Simulation summary

We ran PET-OMat-S (machine-learned potential) on Ta₄Cu₅ (space group No. 139) and found that its elastic constant C44 is 84.65 GPa, its Poisson's ratio (Hill average) is 0.367, its longitudinal speed of sound in a polycrystal is 4.098 km/s, its transverse speed of sound in a polycrystal is 1.879 km/s and its elastic Debye temperature is 255.4 K.
We ran PET-OMat-S (machine-learned potential) on Zr₄MoN₅ (space group No. 166) and found that its elastic constant C44 is 167.6 GPa, its Poisson's ratio (Hill average) is 0.308, its longitudinal speed of sound in a polycrystal is 7.219 km/s, its transverse speed of sound in a polycrystal is 3.805 km/s and its elastic Debye temperature is 558.0 K.